Formula  Space group  Theory  Bulk modulus B [GPa]
FeRh₄Zn₂In  #123  r²SCAN  194